Simulation summary

Compound  Symmetry  Theory  Volume per atom [Å3/atom]
NbVCN  R3m  DFT (LDA)  9.6